First-principles data

1. Ru monomer on Ag(110): r2SCAN+rVV10 (remark: the adatom is metastable, as it's lower once it enters or rearranges the surface) distance to the nearest Ag atom (at its lowest site) 2.66 Å, height above the clean surface's outermost atom (at its lowest site) 1.16 Å, Bader charge (at its lowest site) 0.12 e, magnitude of its Hirshfeld spin moment (at its lowest site) 2.61 μB